Simulation summary

Crystal, Space group, Case, Method, Result
Sr2NCl, R-3m, "+2% biaxial strain in the (0001) plane, other dimensions held", DFT (PBE), calculated energy band gap 1.9 eV
orthorhombic CoPd2Ni3, "Amm2, no. 38", -, DFT (r2SCAN), magnetic moment per atom 0.8 μ_B/atom